Calculated properties

Zr4BN3 (space group Pm-3m), neutral boron vacancy (VB), 32-atom cell by HSE06 -> electronic density of states near the Fermi level (within about 0.4 eV) 0.260 states/eV per atom
RuRhAlSi (space group F-43m), neutral Ru-on-Al antisite, 32-atom cell by HISS -> electronic density of states near the Fermi level (within about 0.4 eV) 0.281 states/eV per atom